DFT results

When BaEu3Ti4O10 (space group I4/mmm, tetragonal) is calculated with MACE-MPA-0 (machine-learned potential), the formation energy is -3.00 eV/atom.
We ran r²SCAN+rVV10 on InGa4P4As (space group R3m) and found that its hole mass (harmonic mean over directions) is 0.224 m_e.
When cobalt on the chromium site in MoCrC2 (space group P63/mmc, hexagonal) (12.5% Co-doped) is calculated with r2SCAN, the lattice constant a is 2.842 Å, the lattice constant c is 10.78 Å, the mean distance from the doped site to its 6 nearest neighbours is 2.081 Å and the change in volume per atom is -0.253 %.
We ran SOGGA on the (010) surface of Ti5V3C2N2 (space group Cm) (6.8 Å film) and found that its work function is 3.54 eV.
When Mo4CoGaSe7S (space group R3m, rhombohedral) is calculated with r2SCAN (remark: doubtful: the cells may differ in a second way, such as a distortion that only some of them made, so their differences needn't come from the stated change), the energy of mixing from Mo4CoGaS8 and Mo4CoGaSe8 in the F-43m structure is 26.13 meV/atom.
We ran HSE06 on the (11-20) surface of InAu2Sb (space group R-3m) (10.4 Å film) and found that its calculated band gap is 0.00 eV.
We ran PBEsol on Cu3AgIn3Sn (space group Pmm2) and found that its volume is 18.0 Å³/atom.
When the (010) Zr3S surface (space group Cmcm, orthorhombic) (film thickness 15.0 Å) is calculated with HSE06 (remark: doubtful: it includes the strain energy of another functional's geometry), the surface energy is 1.95 J/m2.
We ran r2SCAN on a neutral vacant aluminum site (site 1 of 3) in GaAlAs2 (space group P1, triclinic) (24-site supercell) and found that its mean outward shift of the defect site's first shell of neighbours is -0.081 Å and its largest shift of a host atom is 0.149 Å.
When a neutral native sulfur interstitial in W3MoS2Se6 (space group P-6m2, hexagonal) (36-atom host supercell, chemical potentials taken from the elemental phases) is calculated with PBEsol (remark: doubtful: it includes the strain energy of another functional's geometry), the formation energy is 1.20 eV.
We ran r2SCAN on Hf2NbPd15Si3 (space group Cmmm, orthorhombic) and found that its volume is 15.5 Å³/atom.
When the (010) Zr2CoNi surface (space group P21/m, monoclinic) (film thickness 4.0 Å) is calculated with PBEsol, the density of states within about 0.2 eV of the Fermi level is 1.099 states/eV per atom.